First-principles data

Calculations on an atomically thin sheet of Cd₂SeTe with DFT (LDA) yield a vacuum work function of 4.9 eV.
Calculations on an atomically thin sheet of PdNb₂Se₆ with rev-vdW-DF2 yield a vacuum work function of 5.3 eV.
Calculations on an atomically thin sheet of Re₂S₂SeTe with r²SCAN+rVV10 (remark: doubtful) yield a vacuum work function of 4.8 eV.
With rev-vdW-DF2, we obtain for an atomically thin sheet of WReSe₄ a vacuum work function of 4.4 eV.
With DFT (r2SCAN), we obtain for an atomically thin sheet of ZrReS₄ a vacuum work function of 6.0 eV.
With DFT (r2SCAN), we obtain for an atomically thin sheet of niobium disulphide (+2% in-plane uniaxial strain perpendicular to the shortest lattice vector, other dimensions fixed) a vacuum work function of 5.4 eV.
Calculations on a sheet of HfZrS2Te2 (+1% uniaxial strain in its plane, at right angles to a shortest lattice vector) with DFT (LDA) yield a vacuum work function of 5.3 eV.
Calculations on an atomically thin sheet of Nb₂S₃Te (uniaxially strained by -1.6% along a shortest lattice vector) with mBEEF (remark: doubtful) yield a vacuum work function of 6.1 eV.
Calculations on an atomically thin sheet of Ge₂S₃Te (isotropic in-plane strain of +0.8%) with DFT (PBEsol) (remark: doubtful) yield a vacuum work function of 5.3 eV.
Calculations on an atomically thin sheet of zirconium silicon telluride (uniaxially strained by +2% along a shortest lattice vector) with HSE03 (remark: doubtful) yield a vacuum work function of 5.2 eV.
Calculations on an atomically thin sheet of titanium diselenide with DFT (PBEsol) yield a vacuum work function of 5.3 eV.
Calculations on a sheet of CuCl2 (+2.4% uniaxial strain in its plane, at right angles to a shortest lattice vector) with DFT (LDA) (remark: doubtful) yield a vacuum work function of 6.7 eV.